At the r2SCAN meta-GGA level, GdZn3O4 (P21/m) (remark: the magnetic order is undecided) shows a largest site-resolved magnetic moment of 6.82 Bohr magnetons, a saturation magnetization of 0.00 T, an absolute spin polarisation at the Fermi level of 0.00 % and a magnetic energy difference ΔE = E_other − EFM (lowest-energy other order) of -6 meV per magnetic atom.
According to r2SCAN meta-GGA, ZnGa2O2 (P21/c) has an atomic volume of 14.2 Å3/atom.
At the r2SCAN+rVV10 level, WFeBi2 (P3) shows a largest site-resolved magnetic moment of 3.13 Bohr magnetons and an absolute spin polarisation at the Fermi level of 21 %.
According to r2SCAN+U, 2H-CuFeO2 (P63/mmc) has a volumetric mass density of 5.48 g/cm^3 and an energy relative to competing phases of 7 meV/atom. Experimentally, CuFeO2 (delafossite, R-3m) has a density of 5.41 g/cm³ (natural mineral).
According to r2SCAN+rVV10, Si2Bi2Se (R-3m) has a volumetric mass density of 6.95 g/cm^3, an energy relative to competing phases of 344 meV/atom, an atomisation energy per atom of 3.30 eV/atom and a total DOS at the Fermi energy of 0.42 per eV per atom.
At the r2SCAN meta-GGA level, V12Cu6Si11 (C2/c) (no spin) shows an atomic volume of 12.6 Å3/atom.
According to HSE06 hybrid DFT, TlRuO4 (P21/c) has an atomic volume of 12.0 Å3/atom.
At the r2SCAN meta-GGA level, K3NaGe2Si2 (Pnma) shows an atomic volume of 31.5 Å3/atom.